compound; method; remark; reaction enthalpy at 298 K [kJ/mol]
gas-phase reaction SiHCl₃ + HBr → SiHBrCl₂ + HCl; PBE0-D3(BJ)//ωB97X-D3(BJ); -; 4.9
gas-phase ligand exchange between SiH(CH₂CH₃)₂(CH₃) and Zn(C₂H₅)₂ to form SiH(CH₂CH₃)₃ and Zn(C₂H₅)(CH₃); PW6B95-D3(BJ)//ωB97X-D3(BJ); not checked against measurements; -9.1